Simulation summary

tetragonal Sn4Sc4Ba3 (I4/mmm) by r2SCAN -> net magnetic moment μ 0.0 μB per atom
CaIrAl (Pnma) by PBE -> net magnetic moment μ 0.0 μB per atom
rhombohedral Co4FeMnGe2 (R-3m) by r2SCAN -> net magnetic moment μ 1.4 μB per atom
Ba2Y2Cu13 (R-3m) by r2SCAN -> net magnetic moment μ 0.0 μB per atom
trigonal ZrMg3 (P-3m1) by r2SCAN -> net magnetic moment μ 0.0 μB per atom
trigonal PtSrBaCs (P3m1) by r²SCAN+rVV10 -> net magnetic moment μ 0.0 μB per atom
tetragonal PtPbS2 (P4bm) by PBEsol -> net magnetic moment μ 0.0 μB per atom
tetragonal Ga2MgLa2O7 (P-421m) by r2SCAN -> net magnetic moment μ 0.0 μB per atom